First-principles data

Within r2SCAN meta-GGA, Ti4Cu15O (P-3) is found to have an enthalpy of formation of -0.24 eV/atom.
Ca7Cu16NiO32 (P2) was studied in r2SCAN+U, where its enthalpy of formation equals -1.37 eV/atom.
Within r2SCAN+rVV10, Ba3H2Si2O6 (P3, No. 143) is found to have an enthalpy of formation of -2.59 eV/atom.
AlRhO3 (P63/mmc, No. 194) was studied in r2SCAN meta-GGA, where its enthalpy of formation equals -2.12 eV/atom.